Computed values

- Si(100)-(2×1):H,OH (one of each per dimer, OH at the same end of every dimer in a row), band of the torsion of CH3 bonded to C (mixed with the skeletal bend at Hf bonded to three N and O; skeletal bend at N bonded to two C and Hf; one mode per cell) at the reacting site after the step O-H* + Hf(NEtMe)4 → O-Hf(NEtMe)3* + HNEtMe, 1.2 nm² per periodic cell: r2SCAN+rVV10 (remark: the product may have lower forms) harmonic vibrational frequency 318 1/cm, harmonic freq. (deuterated, H → D) 270 1/cm